Computed values

HSE06 gives a vacancy on the silicon sublattice (V_{Si}) in 3C-carborundum (3C polytype, charge +1, spin 1/2, about C2v symmetry, nucleus: Si with 4 C at 1.87 to 1.90 Å, 3.72 Å from the atom with the most spin, mean of 2 alike) (remark: a lower, rearranged state exists; the state is in doubt; may be spin-contaminated; the isotropic part lacks core polarization) a weakest principal silicon-29 hyperfine coupling of -9.27 MHz, a ²⁹Si hyperfine parameter A_2 (principal values ordered by magnitude) of -9.41 MHz and a silicon-29 hyperfine interaction along the principal axis of strongest coupling of -13.0 MHz. HSE06 gives an aluminum–carbon defect pair (Al_{Si}–C_{i}) in Si (elemental silicon) (charge 0, spin 1/2, about C2v symmetry, nucleus: Si with 4 Si at 2.35 to 2.36 Å, 8.95 Å from the atom with the most spin, mean of 4 alike) (remark: rough, as it's sensitive to the k-mesh; the isotropic part lacks core polarization) a weakest principal silicon-29 hyperfine coupling of -4.09 MHz, a ²⁹Si hyperfine parameter A_2 (principal values ordered by magnitude) of -4.25 MHz and a silicon-29 hyperfine interaction along the principal axis of strongest coupling of -4.84 MHz. HSE06 gives gold on the silicon site (Au_{Si}) in beta-trisilicon tetranitride (charge +1, spin 1, about C1 symmetry, nucleus: Si with 4 N at 1.69 to 1.77 Å, 3.3 Å from the atom with the most spin) (remark: the isotropic part lacks core polarization) a weakest principal silicon-29 hyperfine coupling of 9.71 MHz, a ²⁹Si hyperfine parameter A_2 (principal values ordered by magnitude) of 12.0 MHz and a silicon-29 hyperfine interaction along the principal axis of strongest coupling of 12.3 MHz. HSE06 gives Si on Hf's site in HfZrO4 in Pc (polar orthorhombic phase, Hf and Zr in alternate (001) planes, charge -1, spin 1/2, about C1 symmetry, nucleus: Si with 3 O at 1.67 to 1.70 Å, part of the defect and with the most spin) (remark: the isotropic part lacks core polarization) a weakest principal silicon-29 hyperfine coupling of -1646 MHz, a ²⁹Si hyperfine parameter A_2 (principal values ordered by magnitude) of -1648 MHz and a silicon-29 hyperfine interaction along the principal axis of strongest coupling of -1824 MHz. HSE06 gives Ir on Si's site in alpha-quartz SiO2 in P3221 (charge -3, spin 1, about C1 symmetry, nucleus: Si with 4 O at 1.56 to 1.65 Å, 3.36 Å from the atom with the most spin) (remark: the ground state is unsure; the isotropic part lacks core polarization) a weakest principal silicon-29 hyperfine coupling of -3.66 MHz, a ²⁹Si hyperfine parameter A_2 (principal values ordered by magnitude) of -4.49 MHz and a silicon-29 hyperfine interaction along the principal axis of strongest coupling of -7.01 MHz. HSE06 gives antisite oxygen on the nitrogen sublattice (O_{N}) in sinoite (disilicon dinitride oxide) (charge -2, spin 1/2, about C1 symmetry, nucleus: Si with 2 O at 1.71 to 1.75 Å and 2 N at 1.75 to 1.81 Å, 2.83 Å from the atom with the most spin) (remark: this charge is never the stable one; the isotropic part lacks core polarization) a weakest principal silicon-29 hyperfine coupling of -307 MHz, a ²⁹Si hyperfine parameter A_2 (principal values ordered by magnitude) of -308 MHz and a silicon-29 hyperfine interaction along the principal axis of strongest coupling of -367 MHz.